{"compound": "monoclinic TaLu2RbO6", "space_group": "P2_1", "method": "HSE", "calculated band gap [eV]": 5.7}
{"compound": "tetragonal BiLaO2I2", "space_group": "P4mm", "method": "HSE06+D3", "calculated band gap [eV]": 2.5}